Calculated properties

a-SiO2 (4.1 OH/nm²), reaction O-H* + HBpin → O-B(pin)* + H2 (HBpin = pinacolborane), 1.45 nm² supercell by HSE06-D3(BJ)//r2SCAN+rVV10 (remark: not checked against measurements; one patch of a glass that a learned potential made; the slab has a lower form) → adsorbed-product state energy with respect to the isolated reactants -0.94 eV, ΔE, separated reactants → separated products -0.86 eV, E_des of the gaseous product 0.09 eV
surface reaction BH2N(C(CH3)(NCH3))(CH3)(ads) → BHN(C(CH3)(NCH3))(CH3)(ads) + H(ads) on Cu(111) by r2SCAN+rVV10//rev-vdW-DF2 (remark: not checked against measurements) → reaction energy relative to isolated adsorbed species, without coadsorbate interactions 0.39 eV
a-HfO2 (6.7 OH/nm²), reaction O-H* + HfCp(NMe2)3 → O-Hf(C5H5)(NMe2)2* + HNMe2 (HfCp(NMe2)3 = (cyclopentadienyl)tris(dimethylamido)hafnium) at a full inhibitor layer of 3-hexyne (bound by hexyne + H* → C6H11*; 2.5 per nm²), 1.19 nm² supercell by ωB97M-V//r2SCAN+rVV10 (remark: not checked against measurements; a surface atom is drawn up, over an unknown barrier; one patch of a glass that a learned potential made) → adsorbed-product state energy with respect to the isolated reactants 0.29 eV, ΔE, separated reactants → separated products -0.01 eV
the reaction SiO* → O* + Si* on Al-terminated γ-TiAl(110) by RPBE//rev-vdW-DF2 (remark: not checked against measurements) → reaction energy relative to isolated adsorbed species, without coadsorbate interactions -0.58 eV
otherwise H-covered 4H-SiC(0001), reaction H(g) + CH3* → CH2* + H2(g) (abstraction by a radical) at a surface Si atom, a neighbouring Si bears H, 0.98 nm² cell by r2SCAN+rVV10 (remark: not checked against measurements) → energy of reaction between isolated reactants and isolated products -0.22 eV
reaction Ir(CH2CHCHCH2)(Cp)* + H* → Ir(CH2CHCHCH2)* + CpH* on Ir(211) by rev-vdW-DF2 (remark: this method puts whole depositions too far uphill) → reaction energy relative to isolated adsorbed species, without coadsorbate interactions -1.53 eV
SiOC(CH3)(CHC(CH3)(O))* → acac* + Si* on the Ni(111) surface, acac: acetylacetonate by RPBE//rev-vdW-DF2 (remark: not checked against measurements) → reaction energy relative to isolated adsorbed species, without coadsorbate interactions 0.40 eV
reaction cyclo[CCCCHCH]* → CCHCHCC* on Sc/Si-terminated ScSi(010) (axes c < a < b) by optB88-vdW//rev-vdW-DF2 (remark: not checked against measurements) → reaction energy relative to isolated adsorbed species, without coadsorbate interactions 0.79 eV